First-principles data

When trirutile-type MgBi2O6(001) surface (thickness t = 4.9 Å) is calculated with DFT-r2SCAN, the EA is 5.9 eV.
We ran HISS on KSr2RuO5(100) surface (No. 71) (thickness t = 7.7 Å) (remark: not the ground state; doubtful: this k-mesh is coarse for a metal) and found that its EA is 1.8 eV.
We ran DFT-PBEsol on ScInZnSe3(110) surface (No. 63) (thickness t = 7.5 Å) and found that its EA is 3.6 eV.
When a sheet of SnZnSSe is calculated with DFT (LDA) (remark: doubtful), the EA is 4.2 eV.
We ran DFT (LDA) on wolframite-type ScNbO4(110) surface (thickness t = 3.7 Å) and found that its EA is 4.1 eV.
We ran DFT (LDA) on an ultrathin sheet of TiSnSe4 (No. 13) (2 layers thick) and found that its EA is 5.7 eV.
We ran DFT-PBEsol on the (001) surface of LaCuO3 (P21/c) (12.5 Å film) and found that its EA is 4.0 eV.
When the (100) surface of ZnP2 (Pna21) (4.6 Å film) is calculated with WC, the EA is 3.5 eV.